{"formula": "Ca2Ni2Zn", "sg": "Immm", "case": "(100) surface, 8.2 Å film", "xc": "r2SCAN-L", "density of electronic states g(E) within roughly 0.2 eV on either side of the Fermi level [states/eV per atom]": 0.582}
{"formula": "CaLa₂SbN", "sg": "P4/mmm, #123", "xc": "HSE06", "density of electronic states g(E) within roughly 0.4 eV on either side of the Fermi level [states/eV per atom]": 0.519}
{"formula": "(001) SrNiAl₂ surface", "sg": "Cmcm, #63", "case": "10.7 Å thick", "xc": "r2SCAN+rVV10", "remark": "doubtful", "density of electronic states g(E) within roughly 0.2 eV on either side of the Fermi level [states/eV per atom]": 0.581}
{"formula": "copper cobalt germanium sulfide (Cu₂CoGeS₄)", "sg": "I4̄2m, #121", "xc": "WC", "remark": "not the ground state; doubtful: the moment doesn't fit the electron count, so bands are partly filled on this k-mesh", "largest on-site spin moment [μ_B]": 2.020}
{"formula": "MnCo₂CSn", "sg": "P4/mmm, #123", "case": "palladium incorporated on the cobalt sublattice, 1 in every 12 substituted", "xc": "r2SCAN", "density of electronic states g(E) within roughly 0.4 eV on either side of the Fermi level [states/eV per atom]": 0.559, "spin polarization ratio near the Fermi energy [%]": -33.64, "total spin moment m_s of the cell [μ_B]": 27.23, "largest on-site spin moment [μ_B]": 2.842}
{"formula": "Pt₂BiSb", "sg": "P6̄m2, #187", "case": "neutral vacant bismuth site, 32 atoms per supercell, pure elements as reference", "xc": "r2SCAN", "defect formation enthalpy ΔH_f [eV]": 1.83}
{"formula": "Ag₉Cu₃Sn₄", "sg": "Pm, #6", "case": "antimony incorporated on the tin sublattice (site 4 of 4), 1 in every 8 substituted", "xc": "HSE06", "remark": "doubtful: it includes the strain energy of another functional's geometry", "substitution energy [eV]": 0.06}
{"formula": "Hf₃B₂Bi", "sg": "P6₃/mmc, #194", "case": "neutral nitrogen at an interstitial site, 36 atoms per supercell, pure elements as reference", "xc": "PET-MAD-S 1.6 (machine-learned potential)", "defect formation enthalpy ΔH_f [eV]": -1.64}
{"formula": "RhNi3Al4", "sg": "P4/mmm", "case": "Mn substituting for Ni (site 1 of 2), 1 in 12", "xc": "r2SCAN+rVV10", "density of electronic states g(E) within roughly 0.4 eV on either side of the Fermi level [states/eV per atom]": 0.461}
{"formula": "barium yttrium oxide (BaY₂O₄)", "sg": "Cmcm, #63", "case": "neutral vacant yttrium site, 28 atoms per supercell, pure elements as reference", "xc": "r2SCAN", "defect formation enthalpy ΔH_f [eV]": 12.99}
{"formula": "AsSe₂", "sg": "C2/m, #12", "case": "isolated sheet, 2 layers thick", "xc": "r2SCAN+rVV10", "electron affinity (EA) [eV]": 4.27}
{"formula": "Hf2CoAu", "sg": "P21/m", "case": "(010) surface, 8.3 Å film", "xc": "LDA", "remark": "doubtful: it includes the strain energy of another functional's geometry", "surface energy [J/m^2]": 2.40}
{"formula": "Zr₆MnSn₂", "sg": "P6̄2m, #189", "xc": "HSE06", "density of electronic states g(E) within roughly 0.4 eV on either side of the Fermi level [states/eV per atom]": 0.756}
{"formula": "Pd₃Ag₂Sn", "sg": "Cmmm, #65", "xc": "HSE06", "density of electronic states g(E) within roughly 0.2 eV on either side of the Fermi level [states/eV per atom]": 0.208}
{"formula": "Cs₃TaO₄", "sg": "I4̄2m, #121", "xc": "MACE-MPA-0 (machine-learned potential)", "arithmetic mean of the Voigt and Reuss shear moduli [GPa]": 6.32, "Young's modulus E in the Hill approximation [GPa]": 17.48, "C11 [GPa]": 31.66, "C12 [GPa]": 19.13, "C13 [GPa]": 22.51, "C33 [GPa]": 36.37}
{"formula": "(0001) Mn₂PtNi₉ surface", "sg": "P3̄m1, #164", "case": "18.4 Å thick", "xc": "SevenNet-0 (machine-learned potential)", "surface energy [J/m^2]": 1.39}